DFT results

Tl₃V₅O₁₄ (P31m) by r2SCAN => avg. on-site spring constant k of Tl 27 N/m, avg. on-site spring constant k of V 664 N/m, avg. on-site spring constant k of O 238 N/m
LuYO₃ (C2) by r2SCAN => wavenumber ν̃ of the most intense IR line 282 1/cm, intensity of the strongest infrared line 520 km/mol, total intensity of the IR-active modes 3941 km/mol, max. polar LO freq. 623 1/cm
Cu2CdSiSe2S2 (C2), electrons by HSE06 + SOC => Seebeck coefficient at room temperature and a carrier concentration of 1e+18 cm⁻³ -275 μV K⁻¹, Seebeck coefficient at room temperature and a carrier concentration of 1e+19 cm⁻³ -109 μV K⁻¹, Seebeck coefficient at room temperature and a carrier concentration of 1e+20 cm⁻³ -29 μV K⁻¹
elpasolite Rb₂NaErF₆ by r2SCAN (remark: 4f levels left out) => energy above hull (E_hull) 0.0 meV per atom, calculated density 4.66 g/cc
BaLaCuSeS₂ (Cmcm), electrons in the conduction band by HSE06 + SOC => Seebeck coefficient at room temperature and a carrier concentration of 1e+18 cm⁻³ -434 μV K⁻¹, Seebeck coefficient at room temperature and a carrier concentration of 1e+19 cm⁻³ -242 μV K⁻¹, Seebeck coefficient at room temperature and a carrier concentration of 1e+20 cm⁻³ -85 μV K⁻¹
Sc₂O₂(SeO₃) (P2₁/c), electrons in the conduction band by r2SCAN + SOC => Seebeck coefficient at 900 K and a carrier concentration of 1e+18 cm⁻³ -742 μV K⁻¹, Seebeck coefficient at 900 K and a carrier concentration of 1e+19 cm⁻³ -544 μV K⁻¹, Seebeck coefficient at 900 K and a carrier concentration of 1e+20 cm⁻³ -346 μV K⁻¹, Seebeck coefficient at 900 K and a carrier concentration of 1e+21 cm⁻³ -154 μV K⁻¹
Rb₂PtS₂ (Immm), at T = 300 K by r2SCAN+rVV10 => frequency below which phonons contribute 50% of κL 50 1/cm, frequency below which phonons contribute 90% of κL 145 1/cm
KAuO2 (Pmmm), holes by HSE06 + SOC => peak τ-scaled power factor σS²/τ at room temperature 12 ×10¹⁰ W/(m K² s), peak τ-scaled power factor σS²/τ at 600 K 37 ×10¹⁰ W/(m K² s), peak τ-scaled power factor σS²/τ at 900 K 55 ×10¹⁰ W/(m K² s)